First-principles data

1. substitutional Ti on Ru sites at the RuAl(110)/O-terminated α-quartz SiO$_{2}$(0001) coincidence interface, one solute atom per 1.26 nm², matched at 10:6 surface cells, rotated by 0°, SiO2 strained by 1.1% and -1%: r2SCAN meta-GGA (remark: not checked against measurements; an idealized interface, with no sites tried inside the SiO2; the partner has distorted; may not be fully relaxed; the host has moments that may be an artifact; the interface was relaxed in a higher electronic state; the conductor would break within itself first; the fracture surfaces are metastable; the bare oxygen-rich face may have a lower form) E$_{seg}$^FS, substitutional solute from bulk RuAl to the RuAl fracture surface (negative = bound) -2.21 eV
2. Mn substituting for Al at the coincidence interface of RuAl(110) with Si-terminated 3C-SiC(111), one solute atom per 1.64 nm², matched at 13:20 surface cells, rotated by 16.1°, SiC strained by 0.8% and -1.3%: r2SCAN meta-GGA (remark: not checked against measurements; an idealized interface, with no sites tried inside the SiC) E$_{seg}$^FS, substitutional solute from bulk RuAl to the RuAl fracture surface (negative = bound) -0.08 eV